Calculated properties

According to PBEsol on HSE06 geometries, Sb on Si's site next to Te on Si's site in diamond cubic Si (Fd-3m) (charge 0, spin 1/2, about C3v symmetry, nucleus: Si with 3 Si at 2.33 to 2.34 Å and 1 Te at 2.57 Å, with the most spin, mean of 3 alike) (remark: the cell is far too small for this state) has a Voronoi atomic spin population ρ of 0.071 electrons.
According to PBEsol on HSE06 geometries, F on O's site next to In on Hf's site in monoclinic HfO2 (P21/c) (charge +1, spin 1/2, on the O site with 3 Hf at a mean 2.08 Å, about C1 symmetry, nucleus: Hf with 7 O at 2.04 to 2.20 Å, 2.14 Å from the atom with the most spin) has a Voronoi atomic spin population ρ of -0.011 electrons.